crystal	space group	system	method	remark	result
pristine AlN (10-10) facet	-	surface Al atom (bonded to 3 N, and to N of the adsorbate; level with the adsorbate-free surface's top heavy atom) beside intact adsorbed Hf(NEtMe)4, coverage 0.59 per nm²	PBEsol ΔSCF on r2SCAN+rVV10 geometries	its lab check passed, but had no case like this; partly dissociated, with a bond stretched by over 18%; at best metastable, as a reacted form is lower	aluminum 2p3/2 core-electron binding energy shift (ΔCEBE) from the same level in the substrate 0.46 eV
HfZrO₄	Pc	Ti on the Hf site complexed with H in an interstitial position, polar orthorhombic phase, Hf and Zr in alternate (001) planes, charge 0, spin 1/2, about C1 symmetry	DD-PBE0 on HSE06 geometries	-	net unpaired spin on all hydrogen atoms combined 0.01 electrons; net unpaired spin on all hafnium atoms combined 0.00 electrons; net unpaired spin on all oxygen atoms combined 0.07 electrons; net unpaired spin on all titanium atoms combined 0.90 electrons; net unpaired spin on all zirconium atoms combined 0.01 electrons
bare cubic TaN(100), distorted	-	C atom (bonded to 3 H and C; one of 6 alike) of intact adsorbed W(NtBu)2(NMe2)2, coverage 0.65 per nm²	r2SCAN ΔSCF on r2SCAN+rVV10 geometries	not checked against measurements; the thin slab distorts; the surface is metastable, as it has a lower form; the slab is probably too thin, so it may be 0.4 eV off; at best metastable, as a reacted form is lower; a bond of the surface opens	initial-state part of the C 1s shift (relative to C bonded to 3 H and C in gaseous W(NtBu)2(NMe2)2, after adding the adsorbate-free surface's work function) 0.50 eV
the reaction HCOOH* → HCO* + OH* on Rh(211) precovered with 1.7 (MeCp) per nm²	-	1.78 nm² cell	RPBE//rev-vdW-DF2	the layer has a lower arrangement that the search missed	activation barrier relative to the adsorbed reactant 0.49 eV
InGaZnO₄	P2/m	Al on the Ga site complexed with an O interstitial, with its cations ordered, net spin 0 μB at charge +2 and 1 μB at charge +1	DD-r2SCAN	-	ε(2+/+) − E_v 0.85 eV; E_c − ε(2+/+) 3.23 eV
zinc blende BAs	-	As-on-B antisite defect complexed with the B vacancy, in its lowest form at each charge	DFT-r2SCAN	the spin is unsure; not checked against measurements	lowest principal elastic dipole moment at charge +1 and E_F = E_v (positive sign: defect expands the lattice) 9.8 eV; middle of the three eigenvalues of the elastic dipole P, charge state q = +1, Fermi level pinned at the VBM, P > 0 for expansion 10.3 eV; largest eigenvalue of the defect force-dipole tensor at charge +1, with the Fermi level at the valence band edge (positive when the defect expands the lattice) 18.4 eV
monoclinic ZrO₂	P2₁/c	C on the O site complexed with N on the O site, charge 0, spin 1/2, on the O site with 4 Zr at a mean 2.21 Å and the O site with 3 Zr at a mean 2.09 Å, about C1 symmetry, nucleus: Zr with 5 O at 2.05 to 2.20 Å, 1 N at 2.11 Å and 1 C at 2.17 Å, 2.11 Å from the atom with the most spin	DFT-HSE06	this charge is never the stable one; the isotropic part lacks core polarization	axial hyperfine parameter b of ⁹¹Zr (defined by A∥ = a + 2b) 0.72 MHz
hydrogen-terminated silicon (110) surface (one H per topmost atom) after replacing 7.2 hydrogen atoms per square nanometer with fluorine	-	recoil ejection of SiF from the surface, kick along the outward normal to the group SiF as a whole, which has 3 Si-Si bonds to the surface and whose Si lies 1.33 Å below the highest atom, 1.25 nm² cell at 0 K, one trajectory after a recoil of 8.874 eV	r2SCAN molecular dynamics	-	outward z-displacement of SiF at time 115.29 fs 3.51 Å; outward z-displacement of SiF at time 155.79 fs 4.00 Å
amorphous Ga-Zn oxide (Ga:Zn = 1:5)	-	O atom (bonded to 4 Zn; 2.75 Å from the defect) at an O vacancy (charge +2; the missing O was bonded to 1 Ga and 3 Zn; nearest metals Zn at 1.8 Å, Zn at 2.1 Å, Zn at 2.3 Å, Ga at 2.5 Å and Zn at 3.2 Å)	LAK on r2SCAN geometries	such values missed their lab check; a learned potential made the glass	oxygen-17 quadrupolar coupling C_Q 1.69 MHz
perovskite BaTiO3 with 1 Zn for Ti and 1 O vacancy in 8 formula units	-	lowest arrangement found, stress-free, space group Cm, pseudocubic axes a ≤ b ≤ c	DFT (LDA)	not checked against measurements	unit-cell dimension a 3.939 Å; b-axis lattice constant 3.939 Å; cell parameter along the c axis 3.976 Å; cell volume per formula unit 61.68 Å³; average M–X–M angle between connected octahedra 174.3 degrees
gallium zinc oxide (amorphous, 1 Ga per 1 Zn)	-	mean spectrum of 64 random O atoms, defect-free, 1 eV broadening, energy scale calibrated to ZnO's measured peak	LAK with a full core hole on r2SCAN geometries	not checked against measurements; a learned potential made the glass	oxygen K-shell absorption cross-section σ at the spectrum's only peak 1.03 Mb
Fe_6/β-Si₃N₄(10-10) with surface NH₂ and NH densities of 4.5 and 4.5 nm⁻², respectively	-	unreacted with the surface	rev-vdW-DF2	the same calculation in r2SCAN+rVV10 missed its lab check; the flat form isn't level	ΔE(upright or heaped − flat-lying) -2.77 eV
C₂H₂* → CHC* + H* on Co/Si-terminated CoSi₂(110)	-	-	r2SCAN+rVV10//rev-vdW-DF2	not checked against measurements	ΔE_rxn (species adsorbed separately) 0.97 eV
the gas-phase protolysis VOCl3 + HI → VOCl2I + HCl	-	-	r2SCAN-D4//ωB97X-D3(BJ)	the same calculation in ωB97M-V missed its lab check on activation energies	H(TS) − H(separated reactants) at 298 K on the singlet (S = 0) surface 53.6 kJ mol⁻¹
monoclinic HfO₂(001) after fluorination, with 7.6 F atoms/nm² in bridge sites	-	surface Hf atom (bonded to 4 O and 2 F, and to O of the adsorbate; 1.0 Å below the adsorbate-free surface's top heavy atom) beside reacted hexafluoroacetylacetone (enol) (split into C5HF6O2 (on Hf) and H (on O)), coverage 0.95 per nm²	HSE06 ΔSCF on r2SCAN+rVV10 geometries	its lab check passed, but had no case like this; one of several forms of this termination; the surface is metastable, as it has a lower form; its calibration, in a metal, may not carry over; other products may be lower; less sure for a transition metal in a compound	Hf 4f7/2 binding energy (referenced to the vacuum level of the adsorbate-free surface, calibrated to one measured line) 22.71 eV
monoclinic (P21/c) Hf0.5Zr0.5O2 with Zn on 3.12% of the cation sites and W on 3.12% of the cation sites	-	stress-free, one quasi-random Hf15Zr15ZnWO64 cell	r2SCAN+rVV10	not checked against measurements	B_VRH 172 GPa; modulus of rigidity (Hill average) 94 GPa
Sn at the Σ5 (310)[001] symmetric tilt grain boundary in fcc Ir	-	substituting for Ir, 1.07 solute atoms per nm²	PBEsol with spin–orbit coupling + Landauer transport	the same calculation in r2SCAN missed its lab check on pure metals' clean boundaries; may not be converged	solute-induced increase in specific grain boundary resistance -0.002 fΩ m²; Sharvin-corrected specific resistance 0.824 fΩ m²; mean electron reflection probability 61.7 %; Landauer–Büttiker conductance per unit area 0.7485 ×10¹⁵ S/m²
O_ad on acac/Mo(110) with an acac areal density of 1.7 nm⁻²	-	1.75 nm² cell, acac: acetylacetonate	rev-vdW-DF2	this method missed its lab check on clean surfaces; the search may have missed a lower arrangement of the layer; the clean surface's cell may differ in width	E_ads − E_ads(clean surface), positive if weaker -0.07 eV
Cl at the Σ13 (31-40)[0001] symmetric tilt grain boundary in hcp Ru	-	substituting for Ru 1.8 Å from the boundary plane, one solute atom per 0.83 nm²	DFT-r2SCAN	this method missed its lab check; the solute relaxes over 1 Å off that site	energy change on moving the solute from a substitutional site in bulk Ru to the segregation site -1.49 eV
Ti₂CN	I4₁/amd	oxygen trapped by the nitrogen vacancy, O next to 6 Ti	DFT-r2SCAN	-	net Bader charge of oxygen -1.41 e; Bader atomic volume of oxygen 10.9 Å³
h-BN	-	Be on the B site complexed with Be on the B site, at the measured lattice, charge -1, spin 1/2, about C2 symmetry, nucleus: Be with 3 N at 1.55 to 1.58 Å, part of the defect, 1.58 Å from the atom with the most spin, mean of 2 alike	DFT-HSE06	-	l = 1 component of the spin population in the atom's PAW sphere 0.011 electrons
P on Ti's site in amorphous Ti38B25N37	-	mean over sites	PBEsol on r2SCAN geometries	not checked against measurements; a learned potential made the glass; some hops don't start from their lowest state; sites were chosen for an easy hop of the host's atom	vacancy exchange barrier with a neighboring Ti vacancy 0.98 eV
SiH₂I₂* dissociating to SiHI₂* + H* on Co/Si-terminated CoSi(100) at 1.3 iPr-amd/nm²	-	1.56 nm² cell, iPr-amd: N,N'-diisopropylacetamidinate	rev-vdW-DF2	-	d(Si–H) at the transition state for the bond being cleaved 2.61 Å; TS imaginary mode frequency with a frozen slab (absolute value) 410 cm-1; net adsorbate charge at the transition state from Bader analysis -0.39 e; ΔZPE‡ (forward) -0.06 eV
TiCl₄/Al₃Ti(110) (Al termination, CH₃CH(CH₂)CH₃ precoverage 3.6 nm⁻²)	-	1.4 nm² cell	RPBE//rev-vdW-DF2	a rough estimate, and no saddle	energy required to push the molecule through the adsorbed layer, relative to the gas 2.63 eV
aqueous-phase Mo–O bond scission in the MoO₃ cluster model MoO₂(OH)-OMoO₂OH by CH3COOH	-	3 further explicit waters, etchant at 1 mol/L, a second alternative to the lowest path found, a path on which the metal first binds the new group	ωB97M-V/SMD//B3LYP-D4	this method missed its lab check; the metal has fewer neighbors than in many solids, so may react far more easily than its film; the metal may hold too few waters; ωB97M-V's barriers on metals are below measured ones; forms with a further bridge, which can be much lower, were left out	ΔG‡ at 25 °C (maximum rise in G from the reactants or any prior minimum) 59.1 kJ mol⁻¹
a shorted capacitor of tetragonal (P4mm) BaTiO3 (001) on SrO-ended SrRuO3(001) and under Ir(001)	-	17 cation planes thick, ending in TiO2, cubic perovskite SrRuO3 and fcc Ir strained to fit the film, abrupt single-domain model, polarized away from the top interface, planes counted from the interface that the polarization points away from	r2SCAN+rVV10	not checked against measurements	cation–anion polar displacement along the film normal in cation plane 13 0.13 Å; cation–anion polar displacement along the film normal in cation plane 14 0.11 Å; cation–anion polar displacement along the film normal in cation plane 15 0.13 Å; cation–anion polar displacement along the film normal in cation plane 16 0.12 Å; cation–anion polar displacement along the film normal in cation plane 17 0.09 Å
short-circuited Ru(0001)/ZrO₂(111)/Ru(0001) capacitor with a polar Pca2_1 film	-	6 cation planes thick, hcp Ru strained to fit the film, abrupt single-domain model, polarization counted from cubic fluorite, with 1 O removed for each outermost cation at its top interface, polarized away from the top interface	PBEsol on r2SCAN+rVV10 geometries	not checked against measurements; includes any change in the interface's reconstruction	formation energy of the O-deficient interface from the stoichiometric one, referenced to O₂ at 0 K without correction 3.81 eV per O removed
H interstitial near the amorphous La₂O₃/amorphous HfO₂ interface	-	3.8 Å into the amorphous HfO2 from interface 1, bonded to 1 O at charge +1, bonded to 2 Hf + 2 La at charge -1	DFT-r2SCAN	one site in one model; shallow levels aren't counted; its depth differs with its charge	stable charge state at the VBM of amorphous La₂O₃ 1 e; stable charge q with the Fermi energy at the amorphous La₂O₃ conduction-band edge -1 e
cristobalite-like GeSe₂	I-42d	Ir on the Ge site	r2SCAN+rVV10 with HSE06 band edges	a further charge may be stable	maximum stable charge state 1 e; lower limit of the stable charge states -3 e
clean Cu(100) surface after uptake of 1.0 S atoms/nm²	-	reaction H2S(g) → S(surface) + H2(g), 1.01 nm² cell	RPBE//r2SCAN+rVV10	r2SCAN+rVV10 missed its lab check	average reaction energy from zero to this coverage -1.21 eV
indium gallium oxide (amorphous, 1 In per 2 Ga)	-	O atom (bonded to 1 In and 2 Ga; 2.85 Å from the defect) at an O vacancy holding one H (charge -1; as H on metal; the missing O was bonded to 1 In and 3 Ga; nearest metals Ga at 1.7 Å, Ga at 1.9 Å, Ga at 2.2 Å, In at 2.5 Å and Ga at 3.4 Å)	LAK on r2SCAN geometries	such values missed their lab check; a learned potential made the glass; it may ionize in a larger cell; metals trap two of the electrons, and in HSE06 such forms are almost never as stable as charge +1	oxygen-17 quadrupolar coupling C_Q 4.56 MHz
non-crystalline As₂Se₃	-	reaction As-Se + HF → As-F + H-Se of one molecule with one As-Se bond, lowest found in a search over such bonds	rev-vdW-DF2 on r2SCAN+rVV10 geometries	barely checked against measurements; a learned potential made the glass; probably about 0.2 eV too low, to judge by coupled cluster on molecules	ΔE‡ (relative to the separated gas molecule and glass) 0.45 eV